DFT results

* WSTe, ultrathin sheet, 180°-twisted bilayer, S-on-Te stacking: r²SCAN (remark: doubtful) CBM depth below vacuum 3.0 eV
* InGaS2, sheet, two layers, parallel, S over S: PET-OMat-S+D3(BJ) (machine-learned potential) bilayer binding energy 0.184 J m⁻²